Task: estimate the r2SCAN result for half-Heusler TiNiPb.
Answer: mean Bader charge on titanium atoms 1.38 e, mean Bader charge on nickel atoms -0.93 e and mean Bader charge on lead atoms -0.45 e